Calculated properties

r2SCAN+rVV10 gives ScTc2SiC (space group Cmcm) (partner: GaN(10-10), face: (0 1 0)) a r2SCAN+rVV10 work of adhesion to GaN(10−10) of 2.10 J/m2.

r2SCAN+rVV10 gives titanium monosilicide (space group Cmcm, no. 63) (partner: GaN(10-10), face: (0 1 0)) a r2SCAN+rVV10 work of adhesion to GaN(10−10) of 2.36 J/m2, a r2SCAN+rVV10 wetting ratio with GaN(10−10) of 0.51 and a r2SCAN+rVV10 interface energy with GaN(10−10) of 2.02 J/m2.

r2SCAN+rVV10 predicts that Hf3N2 (space group Immm, no. 71) (partner: GaN(10-10), face: (0 0 1)) has a r2SCAN+rVV10 work of adhesion to GaN(10−10) of 2.65 J/m2 and a r2SCAN+rVV10 interface energy with GaN(10−10) of 1.43 J/m2.

r2SCAN+rVV10 predicts that Ti3N2 (space group Immm) (partner: GaN(10-10)) has a r2SCAN+rVV10 work of adhesion to GaN(10−10) of 3.49 J/m2.